Relaxed structures from a DFT study of Ir(MeCp)(cod) adsorbed on Ir(211) precovered with 5.5 H per nm²

They can include metastable forms and reference structures, such as a clean host or a free molecule. Learned potentials proposed many of the starting structures, and made any amorphous part.

A slab (C14H29Ir121), relaxed in rev-vdW-DF2 with the first 60 atoms held:
164
Lattice="13.643 0 0 -2.7286 13.3674 0 0 0 27.5" pbc="T T F"
Ir 6.822 0 6
Ir -0.273 1.337 6
Ir 6.276 2.674 6
Ir -0.819 4.01 6
Ir 5.73 5.347 6
Ir -1.364 6.684 6
Ir 5.184 8.02 6
Ir -1.91 9.357 6
Ir 4.639 10.694 6
Ir -2.456 12.031 6
Ir 2.183 0.446 6.788
Ir 8.732 1.782 6.788
Ir 1.637 3.119 6.788
Ir 8.186 4.456 6.788
Ir 1.091 5.792 6.788
Ir 7.64 7.129 6.788
Ir 0.546 8.466 6.788
Ir 7.094 9.803 6.788
Ir 0 11.139 6.788
Ir 6.549 12.476 6.788
Ir 11.187 0.891 7.575
Ir 4.093 2.228 7.575
Ir 10.642 3.565 7.575
Ir 3.547 4.901 7.575
Ir 10.096 6.238 7.575
Ir 3.002 7.575 7.575
Ir 9.55 8.912 7.575
Ir 2.456 10.248 7.575
Ir 9.004 11.585 7.575
Ir 1.91 12.922 7.575
Ir 0 0 8.363
Ir 6.549 1.337 8.363
Ir -0.546 2.674 8.363
Ir 6.003 4.01 8.363
Ir -1.091 5.347 8.363
Ir 5.457 6.684 8.363
Ir -1.637 8.02 8.363
Ir 4.912 9.357 8.363
Ir -2.183 10.694 8.363
Ir 4.366 12.031 8.363
Ir 9.004 0.446 9.151
Ir 1.91 1.782 9.151
Ir 8.459 3.119 9.151
Ir 1.364 4.456 9.151
Ir 7.913 5.792 9.151
Ir 0.819 7.129 9.151
Ir 7.367 8.466 9.151
Ir 0.273 9.803 9.151
Ir 6.822 11.139 9.151
Ir -0.273 12.476 9.151
Ir 4.366 0.891 9.938
Ir 10.914 2.228 9.938
Ir 3.82 3.565 9.938
Ir 10.369 4.901 9.938
Ir 3.274 6.238 9.938
Ir 9.823 7.575 9.938
Ir 2.729 8.912 9.938
Ir 9.277 10.248 9.938
Ir 2.183 11.585 9.938
Ir 8.732 12.922 9.938
Ir 13.342 1.329 10.706
Ir 6.247 2.666 10.715
Ir 12.794 4.005 10.71
Ir 5.702 5.343 10.711
Ir 12.249 6.684 10.719
Ir 5.163 8.012 10.708
Ir 11.705 9.351 10.723
Ir 4.612 10.692 10.708
Ir 11.166 12.023 10.716
Ir 4.067 13.36 10.714
Ir 2.149 0.437 11.461
Ir 8.693 1.777 11.466
Ir 1.598 3.113 11.458
Ir 8.158 4.457 11.455
Ir 1.052 5.792 11.475
Ir 7.61 7.125 11.486
Ir 0.521 8.46 11.464
Ir 7.075 9.793 11.483
Ir -0.033 11.131 11.478
Ir 6.519 12.451 11.488
Ir 11.197 0.897 12.256
Ir 4.095 2.229 12.271
Ir 10.649 3.575 12.268
Ir 3.548 4.901 12.268
Ir 10.103 6.259 12.296
Ir 3.003 7.577 12.278
Ir 9.549 8.917 12.307
Ir 2.463 10.247 12.263
Ir 9.012 11.565 12.298
Ir 1.916 12.918 12.282
Ir 6.57 1.331 13.136
Ir 13.095 2.667 13.105
Ir 6.008 4.005 13.116
Ir -1.058 5.36 13.139
Ir 5.466 6.676 13.112
Ir -1.625 8.03 13.12
Ir 4.898 9.344 13.056
Ir -2.143 10.681 13.147
Ir -2.713 13.364 13.112
Ir 4.37 12.022 13.173
Ir 8.973 0.464 13.782
Ir 1.863 1.784 13.775
Ir 8.431 3.121 13.776
Ir 1.336 4.429 13.776
Ir 7.893 5.747 13.768
Ir 0.825 7.153 13.793
Ir 7.32 8.448 13.828
Ir 0.314 9.794 13.798
Ir 6.767 11.159 13.826
Ir -0.284 12.486 13.79
Ir 4.261 0.894 14.529
Ir 10.815 2.214 14.543
Ir 3.703 3.544 14.548
Ir 3.174 6.196 14.534
Ir 8.641 12.982 14.52
Ir 10.287 4.869 14.576
Ir 9.683 7.553 14.611
Ir 2.723 8.916 14.607
Ir 2.121 11.586 14.566
Ir 9.153 10.302 14.696
H 6.027 1.143 14.81
H 12.062 5.229 14.796
H 4.864 6.671 14.8
H 10.981 10.39 14.79
H 9.63 11.847 15.447
Ir 4.817 10.351 15.521
H 11.649 1.012 15.6
H 4.285 2.301 15.683
H 10.847 3.586 15.703
H 3.748 4.92 15.689
H 10.395 6.285 15.655
C 7.048 8.215 15.924
H 6.349 7.395 16.123
C 8.483 7.95 16.35
C 6.647 9.57 16.484
H 4.523 12.743 16.475
C 7.988 10.287 16.606
C 2.526 11.981 16.6
C 2.592 8.88 16.742
C 9.028 9.285 16.669
H 0.533 9.445 16.7
H 2.27 13.059 16.709
C 4.007 11.83 16.822
H 2.385 7.8 16.87
H 8.652 7.138 17.068
H 7.463 12.348 17.055
H 4.575 8.267 17.173
C 3.989 9.197 17.181
H 9.935 9.414 17.265
C 1.42 9.668 17.316
H 0.553 11.643 17.338
H 6.312 9.441 17.531
C 1.552 11.2 17.48
C 8.057 11.518 17.47
H 9.088 11.869 17.609
C 4.432 11.452 18.241
H 1.193 9.244 18.314
H 5.505 11.66 18.344
C 4.159 9.965 18.506
H 7.646 11.27 18.465
H 1.825 11.425 18.529
H 3.921 12.108 18.972
H 4.987 9.526 19.084
H 3.263 9.824 19.131

A slab (C14H29Ir121), relaxed in rev-vdW-DF2 with the first 60 atoms held:
164
Lattice="13.643 0 0 -2.7286 13.3674 0 0 0 27.5" pbc="T T F"
Ir 6.822 0 6
Ir -0.273 1.337 6
Ir 6.276 2.674 6
Ir -0.819 4.01 6
Ir 5.73 5.347 6
Ir -1.364 6.684 6
Ir 5.184 8.02 6
Ir -1.91 9.357 6
Ir 4.639 10.694 6
Ir -2.456 12.031 6
Ir 2.183 0.446 6.788
Ir 8.732 1.782 6.788
Ir 1.637 3.119 6.788
Ir 8.186 4.456 6.788
Ir 1.091 5.792 6.788
Ir 7.64 7.129 6.788
Ir 0.546 8.466 6.788
Ir 7.094 9.803 6.788
Ir 0 11.139 6.788
Ir 6.549 12.476 6.788
Ir 11.187 0.891 7.575
Ir 4.093 2.228 7.575
Ir 10.642 3.565 7.575
Ir 3.547 4.901 7.575
Ir 10.096 6.238 7.575
Ir 3.002 7.575 7.575
Ir 9.55 8.912 7.575
Ir 2.456 10.248 7.575
Ir 9.004 11.585 7.575
Ir 1.91 12.922 7.575
Ir 0 0 8.363
Ir 6.549 1.337 8.363
Ir -0.546 2.674 8.363
Ir 6.003 4.01 8.363
Ir -1.091 5.347 8.363
Ir 5.457 6.684 8.363
Ir -1.637 8.02 8.363
Ir 4.912 9.357 8.363
Ir -2.183 10.694 8.363
Ir 4.366 12.031 8.363
Ir 9.004 0.446 9.151
Ir 1.91 1.782 9.151
Ir 8.459 3.119 9.151
Ir 1.364 4.456 9.151
Ir 7.913 5.792 9.151
Ir 0.819 7.129 9.151
Ir 7.367 8.466 9.151
Ir 0.273 9.803 9.151
Ir 6.822 11.139 9.151
Ir -0.273 12.476 9.151
Ir 4.366 0.891 9.938
Ir 10.914 2.228 9.938
Ir 3.82 3.565 9.938
Ir 10.369 4.901 9.938
Ir 3.274 6.238 9.938
Ir 9.823 7.575 9.938
Ir 2.729 8.912 9.938
Ir 9.277 10.248 9.938
Ir 2.183 11.585 9.938
Ir 8.732 12.922 9.938
Ir 13.34 1.327 10.71
Ir 6.246 2.666 10.716
Ir 12.793 4.008 10.708
Ir 5.702 5.341 10.711
Ir 12.248 6.687 10.72
Ir 5.163 8.011 10.707
Ir 11.705 9.356 10.729
Ir 4.612 10.693 10.706
Ir 11.168 12.026 10.715
Ir 4.066 13.361 10.712
Ir 2.149 0.439 11.46
Ir 8.695 1.779 11.47
Ir 1.591 3.113 11.468
Ir 8.159 4.456 11.457
Ir 1.05 5.795 11.474
Ir 7.609 7.123 11.482
Ir 0.519 8.464 11.465
Ir 7.071 9.79 11.479
Ir -0.035 11.132 11.48
Ir 6.517 12.453 11.485
Ir 11.192 0.894 12.269
Ir 4.093 2.231 12.272
Ir 10.649 3.577 12.269
Ir 3.547 4.903 12.269
Ir 10.103 6.26 12.293
Ir 3.002 7.58 12.278
Ir 9.551 8.913 12.301
Ir 2.461 10.249 12.264
Ir 9.016 11.57 12.286
Ir 1.916 12.918 12.283
Ir 6.58 1.331 13.139
Ir -0.523 2.678 13.123
Ir 6.008 4.007 13.113
Ir -1.059 5.372 13.137
Ir 5.468 6.678 13.116
Ir -1.626 8.038 13.126
Ir 4.895 9.344 13.053
Ir -2.715 13.363 13.125
Ir -2.156 10.692 13.172
Ir 4.362 12.021 13.158
Ir 8.979 0.459 13.784
Ir 1.884 1.777 13.778
Ir 8.434 3.124 13.778
Ir 1.353 4.452 13.779
Ir 7.891 5.752 13.769
Ir 0.83 7.157 13.796
Ir 7.322 8.448 13.829
Ir 0.31 9.798 13.8
Ir 6.765 11.159 13.817
Ir -0.28 12.489 13.792
Ir 4.272 0.896 14.532
Ir 3.714 3.549 14.55
Ir 3.184 6.207 14.539
Ir 8.624 12.935 14.507
Ir 10.821 2.215 14.571
Ir 10.277 4.882 14.578
Ir 9.685 7.556 14.607
Ir 2.726 8.925 14.614
Ir 9.132 10.299 14.618
Ir 2.126 11.591 14.568
H 6.045 1.15 14.81
H 12.568 2.617 14.794
H 12.046 5.211 14.802
H 4.881 6.68 14.806
H 10.906 10.668 14.834
Ir 4.825 10.389 15.504
H 11.463 0.963 15.657
H 4.303 2.308 15.682
H 10.698 3.581 15.744
H 3.762 4.926 15.689
H 10.387 6.287 15.666
C 7.071 8.285 15.94
H 6.366 7.475 16.162
C 8.509 8.016 16.353
H 4.542 12.795 16.44
C 6.691 9.657 16.473
C 8.044 10.369 16.545
C 9.072 9.354 16.625
C 2.552 12.022 16.593
H 0.57 9.48 16.733
H 2.29 13.101 16.691
C 2.633 8.925 16.756
C 4.036 11.883 16.802
H 2.432 7.845 16.89
H 7.519 12.437 16.951
H 8.683 7.216 17.084
H 4.623 8.327 17.181
C 4.03 9.253 17.185
H 9.996 9.491 17.189
C 1.463 9.712 17.337
C 8.161 11.634 17.351
H 0.586 11.683 17.351
H 9.196 11.999 17.39
H 6.365 9.565 17.526
C 1.588 11.246 17.489
C 4.482 11.519 18.218
H 1.249 9.294 18.341
H 5.559 11.723 18.299
H 7.831 11.438 18.39
C 4.207 10.035 18.501
H 1.869 11.482 18.534
H 3.987 12.184 18.952
H 5.037 9.601 19.081
H 3.314 9.904 19.132

A slab (C14H29Ir121), relaxed in rev-vdW-DF2 with the first 60 atoms held:
164
Lattice="13.643 0 0 -2.7286 13.3674 0 0 0 27.5" pbc="T T F"
Ir 6.822 0 6
Ir -0.273 1.337 6
Ir 6.276 2.674 6
Ir -0.819 4.01 6
Ir 5.73 5.347 6
Ir -1.364 6.684 6
Ir 5.184 8.02 6
Ir -1.91 9.357 6
Ir 4.639 10.694 6
Ir -2.456 12.031 6
Ir 2.183 0.446 6.788
Ir 8.732 1.782 6.788
Ir 1.637 3.119 6.788
Ir 8.186 4.456 6.788
Ir 1.091 5.792 6.788
Ir 7.64 7.129 6.788
Ir 0.546 8.466 6.788
Ir 7.094 9.803 6.788
Ir 0 11.139 6.788
Ir 6.549 12.476 6.788
Ir 11.187 0.891 7.575
Ir 4.093 2.228 7.575
Ir 10.642 3.565 7.575
Ir 3.547 4.901 7.575
Ir 10.096 6.238 7.575
Ir 3.002 7.575 7.575
Ir 9.55 8.912 7.575
Ir 2.456 10.248 7.575
Ir 9.004 11.585 7.575
Ir 1.91 12.922 7.575
Ir 0 0 8.363
Ir 6.549 1.337 8.363
Ir -0.546 2.674 8.363
Ir 6.003 4.01 8.363
Ir -1.091 5.347 8.363
Ir 5.457 6.684 8.363
Ir -1.637 8.02 8.363
Ir 4.912 9.357 8.363
Ir -2.183 10.694 8.363
Ir 4.366 12.031 8.363
Ir 9.004 0.446 9.151
Ir 1.91 1.782 9.151
Ir 8.459 3.119 9.151
Ir 1.364 4.456 9.151
Ir 7.913 5.792 9.151
Ir 0.819 7.129 9.151
Ir 7.367 8.466 9.151
Ir 0.273 9.803 9.151
Ir 6.822 11.139 9.151
Ir -0.273 12.476 9.151
Ir 4.366 0.891 9.938
Ir 10.914 2.228 9.938
Ir 3.82 3.565 9.938
Ir 10.369 4.901 9.938
Ir 3.274 6.238 9.938
Ir 9.823 7.575 9.938
Ir 2.729 8.912 9.938
Ir 9.277 10.248 9.938
Ir 2.183 11.585 9.938
Ir 8.732 12.922 9.938
Ir 13.34 1.331 10.713
Ir 6.247 2.667 10.716
Ir 12.795 4.005 10.707
Ir 5.703 5.343 10.704
Ir 12.249 6.683 10.72
Ir 5.164 8.008 10.707
Ir 11.702 9.357 10.726
Ir 4.611 10.69 10.712
Ir 11.165 12.026 10.712
Ir 4.064 13.36 10.712
Ir 2.14 0.439 11.474
Ir 8.694 1.776 11.467
Ir 1.599 3.115 11.457
Ir 8.159 4.458 11.456
Ir 1.049 5.794 11.471
Ir 7.616 7.124 11.472
Ir 0.508 8.464 11.475
Ir 7.073 9.789 11.486
Ir -0.036 11.133 11.477
Ir 6.517 12.45 11.486
Ir 11.195 0.895 12.272
Ir 4.092 2.232 12.274
Ir 10.653 3.577 12.262
Ir 3.549 4.905 12.26
Ir 10.1 6.254 12.295
Ir 3.005 7.579 12.28
Ir 9.544 8.911 12.298
Ir 2.461 10.246 12.263
Ir 9.011 11.571 12.29
Ir 1.913 12.92 12.28
Ir 0.036 0.003 13.147
Ir 6.569 1.333 13.131
Ir -0.542 2.683 13.11
Ir 6.008 4.011 13.113
Ir -1.058 5.357 13.135
Ir 5.452 6.669 13.097
Ir 4.89 9.331 13.054
Ir -1.604 8.041 13.154
Ir -2.152 10.694 13.154
Ir 4.369 12.023 13.164
Ir 8.971 0.464 13.781
Ir 1.882 1.804 13.781
Ir 8.421 3.122 13.77
Ir 1.352 4.449 13.781
Ir 7.875 5.76 13.766
Ir 0.847 7.146 13.794
Ir 7.308 8.434 13.827
Ir 0.328 9.818 13.805
Ir 6.763 11.161 13.823
Ir -0.261 12.483 13.796
Ir 4.274 0.904 14.534
Ir 10.796 2.225 14.541
Ir 3.727 3.574 14.549
Ir 3.203 6.208 14.521
Ir 8.625 12.947 14.526
Ir 10.273 4.856 14.574
Ir 9.672 7.551 14.63
Ir 2.737 8.912 14.615
Ir 9.124 10.286 14.619
Ir 2.144 11.595 14.572
H 6.037 1.149 14.813
H 12.026 5.25 14.799
H 11.462 7.975 14.799
H 10.9 10.631 14.819
H 10.393 13.15 14.816
Ir 4.803 10.407 15.502
H 11.469 1.016 15.64
H 3.95 4.987 15.633
H 4.308 2.314 15.674
H 10.839 3.583 15.714
H 10.279 6.242 15.691
C 7.022 8.285 15.935
H 6.302 7.483 16.136
C 8.45 8.007 16.361
C 6.656 9.664 16.462
C 8.016 10.363 16.537
H 4.519 12.805 16.463
C 9.028 9.333 16.635
C 2.533 12.022 16.604
H 0.556 9.475 16.71
H 2.262 13.1 16.701
C 2.619 8.917 16.754
C 4.016 11.888 16.818
H 2.423 7.837 16.895
H 7.522 12.441 16.932
H 8.619 7.197 17.081
H 4.613 8.336 17.171
C 4.012 9.256 17.181
H 9.951 9.458 17.206
C 1.443 9.702 17.325
C 8.143 11.626 17.344
H 0.564 11.671 17.346
H 9.184 11.97 17.402
H 6.336 9.576 17.518
C 1.566 11.236 17.488
C 4.461 11.516 18.231
H 1.218 9.28 18.324
H 5.538 11.72 18.316
H 7.79 11.437 18.377
C 4.185 10.031 18.503
H 1.84 11.464 18.536
H 3.965 12.176 18.969
H 5.013 9.591 19.083
H 3.29 9.896 19.131

A slab (C14H29Ir121), relaxed in rev-vdW-DF2 with the first 60 atoms held:
164
Lattice="13.643 0 0 -2.7286 13.3674 0 0 0 27.5" pbc="T T F"
Ir 6.822 0 6
Ir -0.273 1.337 6
Ir 6.276 2.674 6
Ir -0.819 4.01 6
Ir 5.73 5.347 6
Ir -1.364 6.684 6
Ir 5.184 8.02 6
Ir -1.91 9.357 6
Ir 4.639 10.694 6
Ir -2.456 12.031 6
Ir 2.183 0.446 6.788
Ir 8.732 1.782 6.788
Ir 1.637 3.119 6.788
Ir 8.186 4.456 6.788
Ir 1.091 5.792 6.788
Ir 7.64 7.129 6.788
Ir 0.546 8.466 6.788
Ir 7.094 9.803 6.788
Ir 0 11.139 6.788
Ir 6.549 12.476 6.788
Ir 11.187 0.891 7.575
Ir 4.093 2.228 7.575
Ir 10.642 3.565 7.575
Ir 3.547 4.901 7.575
Ir 10.096 6.238 7.575
Ir 3.002 7.575 7.575
Ir 9.55 8.912 7.575
Ir 2.456 10.248 7.575
Ir 9.004 11.585 7.575
Ir 1.91 12.922 7.575
Ir 0 0 8.363
Ir 6.549 1.337 8.363
Ir -0.546 2.674 8.363
Ir 6.003 4.01 8.363
Ir -1.091 5.347 8.363
Ir 5.457 6.684 8.363
Ir -1.637 8.02 8.363
Ir 4.912 9.357 8.363
Ir -2.183 10.694 8.363
Ir 4.366 12.031 8.363
Ir 9.004 0.446 9.151
Ir 1.91 1.782 9.151
Ir 8.459 3.119 9.151
Ir 1.364 4.456 9.151
Ir 7.913 5.792 9.151
Ir 0.819 7.129 9.151
Ir 7.367 8.466 9.151
Ir 0.273 9.803 9.151
Ir 6.822 11.139 9.151
Ir -0.273 12.476 9.151
Ir 4.366 0.891 9.938
Ir 10.914 2.228 9.938
Ir 3.82 3.565 9.938
Ir 10.369 4.901 9.938
Ir 3.274 6.238 9.938
Ir 9.823 7.575 9.938
Ir 2.729 8.912 9.938
Ir 9.277 10.248 9.938
Ir 2.183 11.585 9.938
Ir 8.732 12.922 9.938
Ir 13.342 1.331 10.708
Ir 6.247 2.664 10.715
Ir 12.797 4.007 10.71
Ir 5.704 5.342 10.709
Ir 12.252 6.682 10.718
Ir 5.164 8.014 10.708
Ir 11.708 9.351 10.725
Ir 4.613 10.693 10.711
Ir 11.167 12.024 10.717
Ir 4.067 13.358 10.716
Ir 2.152 0.433 11.464
Ir 8.693 1.774 11.464
Ir 1.601 3.113 11.461
Ir 8.156 4.456 11.452
Ir 1.061 5.794 11.466
Ir 7.608 7.126 11.48
Ir 0.522 8.467 11.47
Ir 7.074 9.793 11.486
Ir -0.03 11.133 11.487
Ir 6.522 12.452 11.488
Ir 11.195 0.897 12.257
Ir 4.096 2.228 12.272
Ir 10.653 3.578 12.266
Ir 3.549 4.901 12.266
Ir 10.104 6.26 12.289
Ir 3.005 7.579 12.278
Ir 9.547 8.916 12.305
Ir 2.461 10.247 12.271
Ir 9.01 11.566 12.298
Ir 1.916 12.914 12.288
Ir 6.574 1.334 13.138
Ir 13.094 2.677 13.105
Ir 6.009 4.005 13.115
Ir -1.081 5.354 13.114
Ir 5.467 6.674 13.113
Ir -1.625 8.023 13.122
Ir 4.898 9.342 13.058
Ir -2.156 10.679 13.131
Ir -2.717 13.366 13.11
Ir 4.369 12.022 13.186
Ir 8.978 0.465 13.783
Ir 1.862 1.786 13.774
Ir 8.438 3.122 13.776
Ir 1.316 4.442 13.772
Ir 7.896 5.747 13.764
Ir 0.817 7.141 13.792
Ir 7.331 8.443 13.825
Ir 0.298 9.752 13.816
Ir 6.769 11.159 13.828
Ir -0.31 12.517 13.815
Ir 4.271 0.911 14.533
Ir 10.828 2.231 14.542
Ir 3.694 3.549 14.543
Ir 10.289 4.875 14.547
Ir 3.169 6.194 14.533
Ir 8.643 12.985 14.522
Ir 9.703 7.54 14.604
Ir 2.737 8.901 14.614
Ir 2.18 11.59 14.585
Ir 9.157 10.301 14.693
H 6.027 1.152 14.82
H 4.865 6.663 14.796
H 10.979 10.394 14.782
H 0.305 11.258 15.014
H 9.634 11.845 15.443
Ir 4.83 10.351 15.526
H 11.656 1.016 15.596
H 11.059 3.658 15.617
H 10.569 6.297 15.587
H 4.297 2.314 15.681
H 3.739 4.92 15.69
C 7.069 8.199 15.921
H 6.367 7.38 16.118
C 8.503 7.93 16.345
C 6.669 9.554 16.482
H 4.557 12.734 16.51
C 8.012 10.268 16.603
C 2.562 11.963 16.637
C 9.051 9.264 16.66
H 0.567 9.434 16.745
H 2.299 13.041 16.728
C 2.626 8.864 16.754
H 2.418 7.784 16.877
C 4.042 11.82 16.854
H 8.678 7.115 17.059
H 7.498 12.329 17.076
H 4.612 8.249 17.159
C 4.025 9.178 17.183
H 9.961 9.391 17.251
C 1.464 9.65 17.35
H 0.602 11.628 17.412
H 6.337 9.423 17.529
C 1.603 11.181 17.53
C 8.092 11.493 17.478
H 9.126 11.838 17.609
H 1.248 9.217 18.346
C 4.479 11.423 18.263
H 5.554 11.629 18.358
C 4.209 9.932 18.514
H 7.69 11.237 18.476
H 1.893 11.391 18.577
H 3.976 12.07 19.008
H 5.043 9.488 19.079
H 3.32 9.784 19.147

A slab (C14H29Ir121), relaxed in rev-vdW-DF2 with the first 60 atoms held:
164
Lattice="13.643 0 0 -2.7286 13.3674 0 0 0 27.5" pbc="T T F"
Ir 6.822 0 6
Ir -0.273 1.337 6
Ir 6.276 2.674 6
Ir -0.819 4.01 6
Ir 5.73 5.347 6
Ir -1.364 6.684 6
Ir 5.184 8.02 6
Ir -1.91 9.357 6
Ir 4.639 10.694 6
Ir -2.456 12.031 6
Ir 2.183 0.446 6.788
Ir 8.732 1.782 6.788
Ir 1.637 3.119 6.788
Ir 8.186 4.456 6.788
Ir 1.091 5.792 6.788
Ir 7.64 7.129 6.788
Ir 0.546 8.466 6.788
Ir 7.094 9.803 6.788
Ir 0 11.139 6.788
Ir 6.549 12.476 6.788
Ir 11.187 0.891 7.575
Ir 4.093 2.228 7.575
Ir 10.642 3.565 7.575
Ir 3.547 4.901 7.575
Ir 10.096 6.238 7.575
Ir 3.002 7.575 7.575
Ir 9.55 8.912 7.575
Ir 2.456 10.248 7.575
Ir 9.004 11.585 7.575
Ir 1.91 12.922 7.575
Ir 0 0 8.363
Ir 6.549 1.337 8.363
Ir -0.546 2.674 8.363
Ir 6.003 4.01 8.363
Ir -1.091 5.347 8.363
Ir 5.457 6.684 8.363
Ir -1.637 8.02 8.363
Ir 4.912 9.357 8.363
Ir -2.183 10.694 8.363
Ir 4.366 12.031 8.363
Ir 9.004 0.446 9.151
Ir 1.91 1.782 9.151
Ir 8.459 3.119 9.151
Ir 1.364 4.456 9.151
Ir 7.913 5.792 9.151
Ir 0.819 7.129 9.151
Ir 7.367 8.466 9.151
Ir 0.273 9.803 9.151
Ir 6.822 11.139 9.151
Ir -0.273 12.476 9.151
Ir 4.366 0.891 9.938
Ir 10.914 2.228 9.938
Ir 3.82 3.565 9.938
Ir 10.369 4.901 9.938
Ir 3.274 6.238 9.938
Ir 9.823 7.575 9.938
Ir 2.729 8.912 9.938
Ir 9.277 10.248 9.938
Ir 2.183 11.585 9.938
Ir 8.732 12.922 9.938
Ir 13.344 1.333 10.714
Ir 6.247 2.669 10.715
Ir 12.797 4.006 10.716
Ir 5.702 5.342 10.716
Ir 12.253 6.679 10.713
Ir 5.157 8.017 10.717
Ir 11.704 9.352 10.716
Ir 4.611 10.689 10.717
Ir 11.158 12.026 10.715
Ir 4.065 13.363 10.716
Ir 2.15 0.44 11.462
Ir 8.697 1.777 11.461
Ir 1.605 3.113 11.463
Ir 8.152 4.449 11.461
Ir 1.06 5.786 11.463
Ir 7.61 7.12 11.457
Ir 0.514 8.46 11.463
Ir 7.063 9.796 11.462
Ir -0.035 11.133 11.465
Ir 6.517 12.473 11.457
Ir 11.197 0.899 12.264
Ir 4.102 2.23 12.276
Ir 10.65 3.567 12.277
Ir 3.559 4.905 12.277
Ir 10.108 6.236 12.265
Ir 3.012 7.578 12.277
Ir 9.554 8.922 12.292
Ir 2.466 10.251 12.277
Ir 9.012 11.576 12.293
Ir 1.922 12.924 12.277
Ir 0.003 0.003 13.118
Ir 6.55 1.34 13.121
Ir -0.54 2.675 13.12
Ir 6.005 4.009 13.12
Ir -1.086 5.35 13.121
Ir 5.465 6.688 13.123
Ir -1.633 8.02 13.116
Ir 4.918 9.359 13.127
Ir -2.177 10.698 13.115
Ir 4.375 12.031 13.123
Ir 8.966 0.443 13.777
Ir 1.875 1.777 13.779
Ir 8.422 3.112 13.778
Ir 1.331 4.451 13.779
Ir 7.876 5.782 13.777
Ir 0.784 7.123 13.78
Ir 7.332 8.454 13.771
Ir 0.241 9.794 13.778
Ir 6.785 11.138 13.77
Ir -0.306 12.475 13.781
Ir 10.813 2.21 14.548
Ir 10.267 4.88 14.549
Ir 9.721 7.54 14.541
Ir 8.625 12.917 14.539
Ir 4.265 0.873 14.553
Ir 3.718 3.545 14.553
Ir 3.174 6.219 14.552
Ir 2.629 8.891 14.555
Ir 9.212 10.233 14.614
Ir 2.084 11.566 14.553
H 11.572 0.973 15.621
H 4.464 2.305 15.627
H 11.009 3.64 15.623
H 3.919 4.978 15.625
H 10.471 6.316 15.626
H 3.374 7.652 15.627
H 9.994 8.929 15.59
H 2.823 10.324 15.63
H 9.427 11.736 15.569
H 2.278 12.998 15.629
H -1.386 9.927 15.909
H 7.011 9.926 16.218
H -1.316 12.17 16.305
C -1.28 10.119 16.993
H 7.005 12.63 17.011
H 10.205 12.67 17.09
H 11.204 8.258 17.239
C 7.364 9.84 17.244
C -1.498 11.621 17.25
H -0.247 9.816 17.252
H 8.033 7.696 17.364
C 11.372 9.235 17.709
C 10.738 11.954 17.724
C 7.868 8.649 17.863
H -0.76 12.017 17.968
C 6.771 12.26 18.021
Ir 9.48 10.222 18.116
H 5.673 12.255 18.121
C 7.316 10.884 18.229
H 7.173 12.973 18.755
C 11.166 9.323 19.117
C 10.324 11.941 19.088
C 8.019 8.915 19.262
H 9.516 12.638 19.342
C 7.69 10.284 19.488
H -0.706 10.484 19.518
H 10.816 8.414 19.616
H 8.361 8.207 20.012
C -1.671 10.27 20
C 11.199 11.566 20.265
H 7.723 10.798 20.446
H -1.762 12.403 20.507
H -1.436 9.77 20.951
H 10.548 11.433 21.145
